DFT results

- Mg<sub>3</sub>TaIr<sub>4</sub> in P4/mmm, #123, V<sub>Mg</sub><sup>×</sup> defect (site 1 of 3), 32-atom simulation cell, with respect to the elemental phases: r²SCAN defect formation energy 3.87 eV